Computed values

| Formula | Symmetry | Case | Theory | Remark | Result |
|---|---|---|---|---|---|
| KLaHf2O6 | P4/mmm, no. 123 | - | LDA | doubtful | hole mass (harmonic mean over directions) 1.558 m_e |
| ordered Mg2Sn0.5Si0.5O4 | P3m1, no. 156 | +2% uniaxial strain along [1-100] | PBEsol | - | hole mass (harmonic mean over directions) 3.476 m_e; energy relative to the unstrained cell 0.748 meV/atom; uniaxial stress, positive in tension 1.026 GPa |